ZnSiCS in R3m, No. 160 / DFT (LDA) / electron band mass 0.32 m₀
ordered Ge$_{0.125}$Si$_{0.875}$ in Pm, No. 6, neutral antisite Ge on the Si sublattice (site 1 of 7), 32-atom cell, Ge-rich growth conditions / DFT-PBEsol / formation enthalpy 0.07 eV
BiSb$_5$Se$_3$Te$_6$ in Cm, No. 8 / rVV10 / ΔE$_f$ -0.20 eV atom⁻¹
Si$_3$C$_5$ in Cm, No. 8, freestanding sheet, 2-layer slab / HSE06@PBE (remark: doubtful: the k-points may have missed a band edge, or a crossing of bands) / calculated band gap 1.56 eV
As$_2$S$_3$ (diarsenic trisulfide) in P$\bar{1}$, No. 2 / DFT-r2SCAN (remark: doubtful: it includes the strain energy of another functional's geometry) / ΔE$_f$ -0.18 eV atom⁻¹; vs observed: As2S3 (orpiment, P21/c): formation enthalpy = -96.2 kJ/mol (298.15 K)
In$_6$PAs$_5$ in Pm, No. 6 / DFT-r2SCAN / a-axis length 7.437 Å / b 4.298 Å / unit-cell parameter c 10.52 Å / volumetric mass density 5.406 g/cm3 / mean NN distance 2.616 Å / β (conventional cell) 90.05 degrees
TaWO$_4$ in Cmmm, No. 65, N substituting for O (next to 1 Ta and 2 W), N doping level: 6.25% / DFT (LDA) (remark: doubtful: the cells may differ in a second way, such as a distortion that only some of them made, so their differences needn't come from the stated change) / density of states within about 0.4 eV of the Fermi energy 0.361 states/eV per atom
ordered Hf$_{0.5}$Zr$_{0.5}$Br$_{3.5}$Cl$_{0.5}$ in P1, No. 1 / PET-MAD-S 1.6+D3(BJ) (machine-learned potential) / bulk modulus B 12 GPa